## Ba2Pd2Au15 (R-3m, rhombohedral)
r2SCAN meta-GGA results
average partial charge on barium by Bader partitioning: 1.41 e
average partial charge on palladium by Bader partitioning: -0.03 e
average partial charge on gold by Bader partitioning: -0.18 e

## Ru2CrGe (P4/mmm, tetragonal)
r2SCAN meta-GGA results
Drude plasma energy ħΩ_p: 2.20 eV
rms Fermi velocity ⟨v_F²⟩^(1/2): 2.98 ×10⁵ m/s
electrical resistivity times electron MFP: 33.8 ×10⁻¹⁶ Ω m²
plasma frequency along the direction where it is lowest: 1.67 eV
max. plasma freq.: 2.43 eV
ρλ product along the best axis: 29.5 ×10⁻¹⁶ Ω m²